Calculated properties

According to PET-MAD-S 1.6 (machine-learned potential), the (100) facet of tetragonal Cs2MgBr4 (space group I4/mmm) (13.4 Å slab) has an E_surf of 0.21 J m-2.
At the DFT (PBEsol) level, the (0001) facet of trigonal Au2ZnGa2 (space group P-3m1) (10.5 Å slab) shows an E_surf of 0.67 J m-2.
According to MS0, the (100) surface of CaCuAl (space group I4/mmm) (8.6 Å film) (remark: doubtful: it includes the strain energy of another functional's geometry) has an E_surf of 0.96 J m-2.
At the DFT (r2SCAN) level, the (100) surface of Cu3Ge (space group I4/mmm) (3.7 Å film) shows an E_surf of 1.28 J m-2.
At the DFT (r2SCAN) level, the (10-10) facet of rhombohedral ScZr3Ru4 (space group R-3m) (6.6 Å slab) shows an E_surf of 2.54 J m-2.
At the SevenNet-0+D3(BJ) (machine-learned potential) level, the (110) surface of CaAgF4 (space group I41/a) (8.1 Å film) (remark: doubtful: the cells may differ in a second way, such as a distortion that only some of them made, so their differences needn't come from the stated change) shows an E_surf of 0.45 J m-2.
At the DFT (PBEsol) level, the (110) surface of B19 WIr (space group Pmma) (8.2 Å film) shows an E_surf of 3.71 J m-2.
At the r2SCAN+rVV10 level, the (010) facet of orthorhombic Y2Ni2Sn (space group Immm) (8.3 Å slab) shows an E_surf of 1.48 J m-2.
According to hybrid DFT (HSE06), the (001) facet of orthorhombic Nb2B3 (space group Cmcm) (7.8 Å slab) (remark: doubtful: it includes the strain energy of another functional's geometry) has an E_surf of 3.29 J m-2.
According to r2SCAN+D3(BJ)+SOC, the (010) surface of YSc2Hf3N6 (space group C2/m) (9.6 Å film) (remark: doubtful: it includes the strain energy of another functional's geometry) has an E_surf of 3.53 J m-2.
According to r2SCAN+SOC, the (110) facet of cubic MgYPdAu (space group F-43m) (9.6 Å slab) (remark: doubtful: it includes the strain energy of another functional's geometry) has an E_surf of 1.05 J m-2.
According to DFT (r2SCAN), the (010) facet of orthorhombic IrB (space group Pnma) (3.8 Å slab) (remark: doubtful: it includes the strain energy of another functional's geometry) has an E_surf of 2.21 J m-2.
According to DFT (PBEsol), the (10-10) facet of rhombohedral CaScBi2 (space group R-3m) (12.2 Å slab) has an E_surf of 0.78 J m-2.
According to HISS, the (100) facet of orthorhombic Cr2NiB2 (space group Immm) (10.6 Å slab) (remark: doubtful: it includes the strain energy of another functional's geometry) has an E_surf of 4.09 J m-2.
According to PET-OMAD-S (machine-learned potential), the (010) surface of RbNa4I5 (space group C2/m) (4.6 Å film) has an E_surf of 0.15 J m-2.
According to PET-MAD-S 1.6 (machine-learned potential), the (010) surface of CsBC2F8 (space group P21/m) (3.8 Å film) has an E_surf of 0.14 J m-2.
At the DFT (r2SCAN) level, the (001) facet of orthorhombic Mn5Ga6 (space group Immm) (11.8 Å slab) shows an E_surf of 1.08 J m-2.
According to r2SCAN+D3(BJ)-ATM, the (100) surface of Pt7AlGe2 (space group I4/mmm) (4.0 Å film) has an E_surf of 1.96 J m-2.
At the hybrid DFT (HSE06) level, the (100) surface of Pt2AgZn2 (space group P4/mbm) (3.7 Å film) (remark: doubtful: it includes the strain energy of another functional's geometry) shows an E_surf of 1.44 J m-2.
At the DFT (r2SCAN) level, the (001) surface of Ag2TeO3 (space group P21/c) (3.6 Å film) shows an E_surf of 0.25 J m-2.
At the DFT (PBEsol) level, the (11-20) facet of rhombohedral Y4N3 (space group R-3m) (5.2 Å slab) shows an E_surf of 1.93 J m-2.
At the r2SCAN+SOC level, the (10-10) facet of hexagonal ScPd2Ga (space group P63/mmc) (3.7 Å slab) (remark: doubtful: it includes the strain energy of another functional's geometry) shows an E_surf of 1.80 J m-2.
According to DFT (r2SCAN), the (100) facet of orthorhombic GaAlAsSb (space group Pmm2) (10.5 Å slab) has an E_surf of 0.69 J m-2.
According to hybrid DFT (HSE06), the (100) facet of tetragonal Ca2Pd2Bi (space group P4/mbm) (11.6 Å slab) (remark: doubtful: it includes the strain energy of another functional's geometry) has an E_surf of 0.77 J m-2.